N12-SX predicts that the Cs2PbF2Cl2 (100) surface in I4/mmm (9.7 Å film) has a valence band maximum below the vacuum level of 6.0 eV.

GGA-PBEsol predicts that YAgSe2 in P-3m1 has an electron effective mass of 0.42 m₀.

r²SCAN gives MgSc2In in Pmmm a unit-cell parameter a of 3.286 angstrom, a b-axis lattice constant of 4.282 angstrom, a unit-cell parameter c of 6.440 angstrom, a density ρ of 4.198 g/cc, a mean nearest-neighbour (NN) spacing of 3.134 angstrom and a shortest interatomic distance d_min of 3.126 angstrom.

r²SCAN gives Zr4FeCu3 in P4/mmm (remark: doubtful) a polycrystalline shear modulus in the Voigt-Reuss-Hill approximation of 37.71 GPa, a Young's modulus (Voigt–Reuss–Hill average) of 102.7 GPa, an elastic stiffness constant C11 of 179.1 GPa, an elastic stiffness constant C12 of 92.62 GPa, an elastic stiffness constant C13 of 100.4 GPa and an elastic stiffness constant C33 of 165.1 GPa.

r2SCAN+D3(BJ) predicts that the (110) surface of La3NOS2 in C2/m (7.8 Å film) has a theoretical E_gap of 2.4 eV.

HSE gives the ZnInPS (11-20) surface in R3m (4.0 Å film) an E_surf of 0.4 J m-2.

GGA-PBEsol predicts that the ScNiC2 (100) surface in P4/nmm (6.7 Å film) has an E_surf of 2.3 J m-2.

r²SCAN predicts that the D022 VAl3 (100) surface (3.7 Å film) (remark: doubtful: it includes the strain energy of another functional's geometry) has an E_surf of 2.0 J m-2.

r²SCAN gives the (101) surface of V8Sn in I4/mmm (11.5 Å film) a mean nearest-neighbour (NN) spacing of 2.450 angstrom, a vertical distance between the film's topmost and bottommost nuclei of 10.07 angstrom and a shortest interatomic distance d_min of 2.254 angstrom.

r2SCAN+rVV10 gives a two-dimensional structure of Ca2MnBr6 in C2/m (1 layer) a formation energy of -2.1 eV per atom.

GGA-PBEsol predicts that a Ni-on-Au substitution (Ni(Au)) in Mg2Pd9Au in P4/mmm (1 in 4) has a density of states within about 0.4 eV of the Fermi energy of 0.939 states/eV per atom, a spin polarization P close to the Fermi level of -3.66 % and a maximum local spin moment of 0.380 μ_B.

SevenNet-l3i5 (machine-learned potential) gives Ti3Ir2NiInAl2 in Amm2 a formation energy of -0.7 eV per atom.